First-principles data

Compound & Symmetry & Theory & Calculated E_gap [eV] \\
\hline
trigonal NaCaGdF6 & P3, #143 & DFT-HSE06 & 9.8 \\
monoclinic K3Y2UTe6 & C2/m, #12 & DFT-HSE06 & 1.4 \\
cubic Ni4Fe4PdS8 & F-43m, #216 & DFT-HSE06 & 0.0 \\
triclinic C15H14N2OS2 & P-1, #2 & DFT-HSE06 & 3.0 \\
cubic Cs2AgEuCl6 & Fm-3m, #225 & DFT-HSE06 & 1.1 \\
rhombohedral Sc4Ru2CuSn & R-3m, #166 & DFT-r2SCAN & 0.0 \\
rhombohedral K2TlScCl6 & R3, #146 & DFT-HSE06 & 4.6 \\
monoclinic CaTeF6 & C2/m, #12 & DFT-HSE06 & 5.8 \\